We ran r2SCAN on a (100) slab of zirconium carbide (ZrC) in Fm-3m (16.5 Å slab, relaxed in the 1×1 cell, cut between atomic planes 2.36 Å apart, with Zr and C outermost on both sides, for the Zr atom 0.06 Å below the outermost atom) and found that its z − z_bulk (z along the outward surface normal) is -0.09 angstrom, its lateral displacement relative to the bulk-terminated position is 0.00 angstrom, its Bader charge is 1.96 e and its closest Zr-C contact is 2.253 angstrom.

We ran PBEsol on the close-packed ledge of type B (triangular microfacet) on the (111) surface, N-terminated, of titanium nitride (TiN) in Fm-3m (unreconstructed, one layer high, from the vicinal (331) surface with terraces 6.0 Å wide, second lowest-energy edge termination in PBEsol at midway chemical potentials, whose least coordinated atom is N with 2 neighbours, with 0.33 more N atoms per period than the crystal and its terraces would have, for the N atom with 4 neighbours within 2.53 Å) and found that its atomic shift from the bulk-truncated position perpendicular to the vicinal plane (positive toward the vacuum) is -0.17 angstrom and its average change from bulk in the lengths of bonds to neighboring atoms is -4.2 %.

We ran r2SCAN on a (210) slab of sodium chloride (NaCl) in Fm-3m (16.3 Å slab, relaxed in the 1×1 cell, cut between atomic planes 1.25 Å apart, with Na and Cl outermost on both sides, for the Na atom 0.16 Å below the outermost atom) and found that its z − z_bulk (z along the outward surface normal) is -0.11 angstrom, its lateral displacement relative to the bulk-terminated position is 0.16 angstrom, its Bader charge is 0.89 e and its closest Na-Cl contact is 2.653 angstrom.

When the [001]-oriented step edge on the (110) face of nickel monoaluminide (NiAl) in Pm-3m (unreconstructed, one layer high, from the vicinal (320) surface with terraces 10.1 Å wide, second lowest-energy edge termination in PBEsol at midway chemical potentials, whose least coordinated atom is Ni with 8 neighbours, with 0.5 fewer Al atoms per period than the crystal and its terraces would have, for the Ni atom with 8 neighbours within 2.98 Å) is calculated with PBEsol, the atomic shift from the bulk-truncated position perpendicular to the vicinal plane (positive toward the vacuum) is -0.17 angstrom, the average change from bulk in the lengths of bonds to neighboring atoms is -2.4 % and the centre of the occupied d band (ε_d − E_F) is -1.55 eV.